(S8)3(AsI3) [R3m] by r2SCAN+rVV10 -> energy above the convex hull 0.0 meV per atom, atomization energy per atom 2.93 eV atom⁻¹, theoretical density 2.68 g/cm^3, DFT+SOC formation energy -0.027 eV atom⁻¹